formula  symmetry  case  functional  remark  result
Hf2TiRh3  P4/mmm  -  HSE  -  mean density of states in a window of roughly ±0.2 eV centred on EF 0.687 states/eV per atom
SiSSe  Cmmm, No. 65  -  r2SCAN-L  doubtful: it includes the strain energy of another functional's geometry  relative total energy (C2/m phase taken as zero) 5.42 meV per atom
Ba₂Ag₆SnPb  Amm2, No. 38  -  r2SCAN+SOC  -  mean density of states in a window of roughly ±0.4 eV centred on EF 0.415 states/eV per atom
ordered CaGa₀.₅Al₀.₅  R3m, No. 160  at the lattice parameters of Ba₂GaAl  rVV10  -  mean density of states in a window of roughly ±0.2 eV centred on EF 0.491 states/eV per atom; ⟨vF⟩ 3.642 10⁵ m/s
Ti₂Ge  P6̄2m, No. 189  -  GGA-PBEsol  -  formation enthalpy -0.69 eV atom⁻¹
ordered Ga₀.₂₅In₀.₇₅As  P3̄m1, No. 164  -  CHGNet 0.3.0 (machine-learned potential)  -  V/N 23.3 Å³ per atom
ordered In₀.₃₇₅Ga₀.₆₂₅P₀.₂₅As₀.₇₅  R3m, No. 160  +1.6% biaxial strain parallel to (0001), zero out-of-plane strain  CAM-B3LYP  -  calculated smallest valence-to-conduction band gap at the same k-point 2.742 eV; strain energy 6.647 meV per atom; mean biaxial stress (tension positive) 2.657 GPa
Hf₂Al  I4/mmm, No. 139  -  GGA-PBEsol  -  bulk elastic modulus 118 GPa
ScMoC₂  P6₃/mmc, No. 194  -  r²SCAN  -  length of lattice vector a 3.122 Å; unit cell dimension c 10.49 Å; ρ_calc 6.182 g cm⁻³; nearest-neighbor distance averaged over all atoms 2.201 Å
LiCa2PSe  P4/mmm  -  r2SCAN+D3(BJ)-ATM  -  maximum zone-centre vibrational frequency of the computational cell 731.4 cm⁻¹
ordered Ga₀.₂₅Al₀.₂₅In₀.₅Sb₀.₂₅As₀.₇₅  Pmm2, No. 25  -  GGA-PBEsol  -  V/N 26.8 Å³ per atom
CdSnAsSb  R3m, No. 160  -  GGA-PBEsol  -  mean density of states in a window of roughly ±0.2 eV centred on EF 0.080 states/eV per atom; VRH shear modulus G 17.17 GPa; aggregate Young's modulus Y (VRH) 45.72 GPa; c11 80.24 GPa; c12 40.65 GPa; c13 23.78 GPa